Computed values

optB88-vdW//rev-vdW-DF2 run on HCOOH* on Ru(0001) at an EtCp precoverage of 1.3 nm⁻², simulation cell of 1.59 nm² in the surface plane (remark: the same calculation in rev-vdW-DF2 missed its lab check on clean surfaces; the clean surface's cell may differ in width) finished: E_ads − E_ads(clean surface), positive if weaker = 0.07 eV
rev-vdW-DF2 run on MoOF4 adsorbed on Mo(110) with an H precoverage of 10.7 nm⁻², simulation cell of 1.12 nm² in the surface plane (remark: this method missed its lab check on clean surfaces; it may split as it lands) finished: E_ads − E_ads(clean surface), positive if weaker = 0.65 eV